Calculated properties

PBEsol ΔSCF on r2SCAN+rVV10 geometries run on hydroxyl-covered wurtzite-type ZnO(0001) bearing 5.6 bridge-bonded OH groups per square nanometer, surface Zn atom (bonded to 4 O; 1.2 Å below the adsorbate-free surface's top heavy atom) beside intact adsorbed trisilylamine, adsorbed at an areal density of 0.92/nm² (remark: its lab check passed, but had no case like this; the slab has an unscreened polarization field; the slab's own field lowers the top's lines by roughly 0.2 eV against the substrate's; at best metastable, as a reacted form is lower; a bond of the surface opens) finished: zinc 2p3/2 core-electron binding energy shift (ΔCEBE) from the same level in the substrate = 0.46 eV